At the DFT-PBE level, a neutral vacant Ru site (Va_Ru) (next to 4 Al, 3 Nb and 1 Ti) in TiNbRu4Al2 (space group R-3m) (cell size N_atoms = 32) shows an average displacement of first-nearest-neighbor atoms away from the defect site of -0.036 angstrom and a largest displacement of a host atom of 0.071 angstrom.

At the DFT-PBE level, the (11-20) face of Si3C2Sn (space group P3m1) (slab thickness = 3.5 Å) shows a density of states N(E) averaged over approximately E_F ± 0.2 eV of 0.414 states/eV per atom.

According to HSE06@PBE, ZrSi3O8 (space group C2) has a computed widest band gap in the vicinity of the Fermi level of 6.978 eV and a computed E_LUMO − E_HOMO of 6.978 eV.

According to PBE+D3(BJ), a 2D form of SbTaSe4 (space group Cm) (number of layers: 1) has a cleavage energy of 0.45 J m⁻².

At the DFT-PBE level, the (010) face of Zn2SSe (space group Pmc21) (slab thickness = 20.5 Å) shows a ⟨d_NN⟩ of 2.382 angstrom, a slab thickness between the outermost nuclei of 18.63 angstrom and a closest atom–atom distance of 2.339 angstrom.

According to DFT-PBE, Ta2AsPO10 (space group C2) has a computed band-gap energy of 3.71 eV.

Measurements on bulk BN (cubic, F-43m) find a band gap of 6.0 eV. At the HSE06@PBE level, the (110) face of c-boron nitride (slab thickness = 14.0 Å) shows a computed band-gap energy of 3.98 eV.

At the DFT (LDA) level, the (001) face of TiAl4 (space group C2/m) (slab thickness = 10.2 Å) shows a density of states N(E) averaged over approximately E_F ± 0.2 eV of 0.615 states/eV per atom.